Sr4PtZn3 [Pmm2] | r2SCAN meta-GGA | Re(ε) at 633 nm -7.5 | imaginary relative permittivity (2nk) at 633 nm 8.9